Computed values

Within PBEsol, a neutral O vacancy in Cu6SnO8 (Fm-3m) (30-atom cell) is found to have a DOS near E<sub>F</sub> (about ±0.4 eV) of 0.445 states/eV per atom.

BaZn<sub>2</sub>Sb<sub>2</sub> (P4/nmm) was studied in PBEsol, where its enthalpy of formation equals -0.48 eV/atom.

YRu<sub>4</sub>As<sub>12</sub> (Im-3) was studied in vdW-DF3-opt2 (remark: doubtful: it includes the strain energy of another functional's geometry), where its enthalpy of formation equals -0.42 eV/atom.

A (110)-oriented surface of TaPt (Cmcm) (film thickness 8.1 Å) was studied in r2SCAN, where its surface formation energy equals 2.09 J/m2.

NbWO5 (C2/c) was studied in r2SCAN, where its volume per atom equals 12.1 A^3/atom.

Within HSE06, Hf<sub>3</sub>Zr<sub>2</sub>C<sub>4</sub>N (R-3m) is found to have a DOS near E<sub>F</sub> (about ±0.4 eV) of 0.126 states/eV per atom.

Within HSEsol, a (001)-oriented surface of Ca<sub>2</sub>RhN<sub>2</sub> (I4/mmm) (film thickness 18.4 Å) (remark: doubtful: it includes the strain energy of another functional's geometry) is found to have a surface formation energy of 0.90 J/m2.

BaCaAu<sub>2</sub>As<sub>2</sub> (P-3m1) was studied in PBEsol (remark: without LO-TO splitting), where its highest phonon wavenumber at q = 0 (without LO–TO splitting) equals 188 cm^-1.

Within PET-OMat-S (machine-learned potential), As substituting for Si in Ti3FeAl3Si2 (P31m) (1 in 6) is found to have a substitution energy of 0.05 eV.

ThNpO2Se2 (Imma) was studied in r2SCAN+SOC, where its magnetic moment equals 0.48 Bohr magnetons per atom.

A (110)-oriented surface of altaite (lead(II) telluride) (film thickness 11.4 Å) was studied in PBEsol, where its surface formation energy equals 0.43 J/m2.

Within PBEsol, HfRuFeGa (F-43m) is found to have a bulk modulus B of 202 GPa.

The (100) surface of RbLi2F3 (I4/mmm) (9.6 Å film) was studied in HISS, where its conduction band minimum below the vacuum level equals 0.69 eV.

Within HSE06, the point defect Ba<sub>La</sub> in Mg<sub>9</sub>LaY<sub>2</sub> (R-3m) (1 out of 4) is found to have a substitution energy of 0.20 eV.

The point defect Cr<sub>B</sub> in wurtzite boron nitride (1 out of 24) was studied in HSE06+SOC, where its calculated energy separation between the highest filled and lowest empty states equals 2.075 eV, its total spin magnetic moment of the cell equals 2.997 Bohr magnetons, its maximum site-projected spin moment equals 2.716 Bohr magnetons and its largest single-atom μ<sub>orb</sub> (magnitude) equals 0.883 Bohr magnetons.

The point defect Ni<sub>Cu</sub> in Hf<sub>4</sub>Ir<sub>3</sub>Cu (Pmm2) (1 out of 4) was studied in PBEsol, where its substitution energy equals -0.59 eV.